- bare Cu(111) versus amorphous TiO2 with 4.1 OH per nm², initial uptake of tetrakis(tert-butoxo)hafnium with no inhibitor, precursor at 10 Pa: transition-state theory on rev-vdW-DF2//r2SCAN+rVV10 (no better than guessing on published processes) (remark: this method missed its lab check on sticking probabilities; first steps on ideal surfaces, not a film's selectivity; one patch of a glass that a learned potential made; this approach missed its lab check on selectivity; uptake on TiO2 may be too high) log10 of the uptake rate on Cu(111) over that on TiO2 (150 °C) -5.1